monoclinic ZrO2 in P21/c, Ru on Zr's site, charge -3, spin 1/2, about C1 symmetry
functional: DD-PBE0 on HSE06 geometries
remark: this charge is never the stable one
integrated spin density summed over all O sites: 0.12 electrons
integrated spin density summed over all Ru sites: 0.92 electrons
integrated spin density summed over all Zr sites: -0.04 electrons

InAl3P4 in P-43m, point defect Au_Al, alloy with ordered site occupancies
functional: HSE06
maximum stable charge state, q_max: 1 e
lower end of the stable charge-state range: -2 e

gas-phase reaction MoOCl4 + SiH3OSiOSiH3 → MoO(SiCl(OSiH3)2)Cl3, second reactant: a molecular model of a twofold Si, which is a silylene; surface modeled: silica
functional: PBE0-D3(BJ)//ωB97X-D3(BJ)
remark: not checked against measurements
activation enthalpy at 298 K relative to the separated reactants on the singlet surface: -63.8 kJ/mol

amorphous Si3N4 with 4.3 NH2 and 4.3 NH per nm², band of the symmetric C-H stretch of CH3 bonded to N (mixed with the C-H stretch of CH3 bonded to N; the lower in wavenumber of 2 such; 4 modes per cell) at the reacting site after the step N-H* + Hf(NMe2)4 → N-Hf(NMe2)3* + HNMe2, 1.2 nm² cell
functional: r2SCAN+rVV10
remark: one small patch, and a learned potential made the glass; the product may have lower forms
d_avg of the bonds involved in the stretching mode: 1.103 Å
Cartesian interatomic force constant along the bond: 26.8 eV/Å²
relative weight of the specified vibration in the band: 74 %

bare WC(0001), ending in W, ordered monolayer of the thiol C12H26S (R-SH → RS* + ½ H2, R = dodecyl), surface density 5.47 molecules per nm², 2 in each cell
functional: optB88-vdW on rev-vdW-DF2 geometries
remark: not checked against measurements; noisy by about 0.05 eV
bare-surface work function Φ0: 5.08 eV

ScN model cluster Sc(OH)F(H2O)-NHSc(OH)2(H2O) at the second transition state of its scandium–nitrogen bond scission by HF in aqueous medium, 3 further explicit waters, etchant at 1 mol/L, a path on which the metal first binds the new group; at this point: Sc-N breaks and H transfer
functional: ωB97M-V/SMD//B3LYP-D4
Sc-N WBO (bond to leaving group): 0.13
q_IAO(central Sc): 1.44 e
net atomic charge of the leaving N from IAO population analysis: -1.01 e

α-In2Se3-like Al2Se3 homobilayer in AcBbA BcCaB registry (bottom layer tetrahedral side up, top layer tetrahedral side down), site letters run upward through the stack, cations lowercase and anions uppercase
functional: LDA
remark: not checked against measurements
interlayer separation measured between the facing planes of atoms: 3.200 Å
potential step (top vacuum minus bottom vacuum): 7.7 mV
interlayer shear mode frequency in the rigid-layer approximation: 13.1 1/cm
rigid-layer breathing mode frequency: 25.1 1/cm
electrostatic potential offset Δφ of the upper layer relative to the lower (averaged over atomic positions): 3.2 mV

cubic boron arsenide, point defect Mn_B, global-minimum configuration found for each charge state
functional: HSE06
remark: not checked against measurements
thermodynamic transition level ε(0/-1) relative to the valence band maximum at a hydrostatic volumetric strain of -1.5%: 0.498 eV
thermodynamic transition level ε(0/-1) relative to the valence band maximum at a hydrostatic volumetric strain of +1.5%: 0.470 eV
(0/-1) transition level above the valence band maximum under -2% biaxial (001) in-plane strain, for the lowest-energy orientation: 0.511 eV
(0/-1) transition level above the valence band maximum under +2% biaxial (001) in-plane strain, for the lowest-energy orientation: 0.434 eV
(0/-1) charge transition level above the VBM at -1% strain under uniaxial stress along [110], most favorable defect orientation: 0.498 eV
(0/-1) charge transition level above the VBM at +1% strain under uniaxial stress along [110], most favorable defect orientation: 0.478 eV